First-principles data

compound & case & functional & isotropic on-site force constant of Al [eV/Å²] \\
\hline
zinc-blende ZnTe & Al-on-Zn substitution, charge state +1 & r2SCAN & 8.2 \\